Ag7Sn3 (C2/m) was studied in r2SCAN, where its ΔH_f equals 0.1 eV/atom.
Within r2SCAN, the (11-20) surface of CsNiBr3 (P63/mmc) (11.1 Å film) is found to have a net spin moment of 0.4 μB/atom.
Within LDA, the (100) surface of Hf₂TaMoSi₂ (#31) (t_film = 5.3 Å) (remark: doubtful: it includes the strain energy of another functional's geometry) is found to have an E_surf of 3.0 J/m².
Within PBEsol, Sc2VFeO6 (P21/c) (remark: doubtful) is found to have a density of states within about 0.4 eV of the Fermi energy of 0.425 states/eV per atom, a spin polarization near the Fermi level of -94.86 %, a largest local magnetic moment (spin contribution) of 3.409 μB and an energy relative to the composition-weighted average of ScVO₃ and ScFeO₃ in their Pnma forms of -17.96 meV atom⁻¹.